DFT results

compound; system; method; remark; result
α-quartz SiO2(0001) with 9.7 geminal silanols per nm², then modified (added HCl: 4.2 per nm²); recoil ejection of H3O from the surface, kick along the outward normal to the group H3O as a whole, which has no covalent bonds to the surface and whose O is outermost, 1.44 nm² cell at 0 K, one trajectory after a recoil of 7.099 eV; r2SCAN molecular dynamics; -; "ΔE_pot at 6.37 fs 0.28 eV; ΔE_pot at 12.84 fs 0.91 eV; ΔE_pot at 19.56 fs 1.62 eV; ΔE_pot at 25.76 fs 2.15 eV; ΔE_pot at 33.71 fs 2.70 eV; ΔE_pot at 40.41 fs 3.03 eV"
bare W(100); one impact of a neutral 15 eV He atom, incident along the normal, on a line that passes 1.87 Å from W at the top and 0.60 Å from W 1.5 Å below the top, slab at 0 K, depths below the host's highest atom, negative above it; r2SCAN molecular dynamics; one trajectory, not a mean; "ΔE_pot at 0.5 fs 0.07 eV; ΔE_pot at 2.9 fs 0.25 eV; ΔE_pot at 5.4 fs 0.68 eV; ΔE_pot at 7.9 fs 1.58 eV; ΔE_pot at 10.5 fs 3.21 eV; ΔE_pot at 13.4 fs 6.63 eV"
bare Si(100) p(2x2) slab with tilted dimers; one impact of a neutral 25 eV He atom, incident along the normal, on a line that passes 1.79 Å from Si at the top and 0.84 Å from Si 1.4 Å below the top, slab at 0 K, depths below the host's highest atom, negative above it; r2SCAN molecular dynamics; one trajectory, not a mean; "ΔE_pot at 12.4 fs 8.21 eV; ΔE_pot at 14.8 fs 9.11 eV; ΔE_pot at 47.7 fs 16.94 eV; ΔE_pot at 55.9 fs 7.72 eV; ΔE_pot at 142.7 fs 13.09 eV; ΔE_pot at 252.4 fs 10.81 eV"
bare Pt(111); one impact of a neutral 6.8 eV Xe atom, incident at 30° from the normal, on a line that passes 0.92 Å from Pt at the top and 1.86 Å from Pt at the top, slab at 0 K, depths below the host's highest atom, negative above it; r2SCAN molecular dynamics; one trajectory, not a mean; "ΔE_pot at 1.3 fs -0.06 eV; ΔE_pot at 24.1 fs -0.11 eV; ΔE_pot at 44.5 fs -0.10 eV; ΔE_pot at 65.2 fs 0.21 eV; ΔE_pot at 86.9 fs 1.52 eV; ΔE_pot at 113.9 fs 3.85 eV"
H-terminated Si0.5Ge0.5(100)-(2×1) (one H per dimer atom) after addition of 4.9 HF per nm²; recoil ejection of F from the surface, kick along the outward normal to the F atom, which has 1 F-Si bond to the surface and is outermost, 1.22 nm² cell at 0 K, one trajectory after a recoil of 7.923 eV; r2SCAN molecular dynamics; -; "ΔE_pot at 6.27 fs 1.81 eV; ΔE_pot at 13.78 fs 3.74 eV; ΔE_pot at 22.68 fs 4.98 eV; ΔE_pot at 33.18 fs 5.69 eV; ΔE_pot at 46.68 fs 6.07 eV; ΔE_pot at 63.18 fs 6.16 eV"
fluorinated monoclinic HfO2(-111), with 18.3 F per nm²; one impact of a neutral 35 eV Ar atom, incident along the normal, aimed at a point 0.1 Å from the highest Hf atom, on a line that passes 0.54 Å from F 1.8 Å above the top and 0.10 Å from Hf at the top, slab at 0 K, depths below the host's highest atom, negative above it; r2SCAN molecular dynamics; one trajectory, not a mean; "ΔE_pot at 36 fs 13.94 eV; ΔE_pot at 49.5 fs 12.58 eV; ΔE_pot at 78.9 fs 17.16 eV; ΔE_pot at 106.6 fs 19.46 eV; ΔE_pot at 146.3 fs 18.49 eV; ΔE_pot at 172.2 fs 16.63 eV"
surface obtained by adding 6.1 Cl atoms per nm² to bare Cu(111); recoil ejection of Cl from the surface, kick along the outward normal to the Cl atom, which has 3 Cl-Cu bonds to the surface and is outermost, 0.66 nm² cell at 0 K, one trajectory after a recoil of 3.812 eV; r2SCAN molecular dynamics; -; "ΔE_pot at 13.27 fs 0.70 eV; ΔE_pot at 24.9 fs 1.48 eV; ΔE_pot at 41.75 fs 2.25 eV; ΔE_pot at 63.04 fs 2.79 eV; ΔE_pot at 84.55 fs 3.02 eV"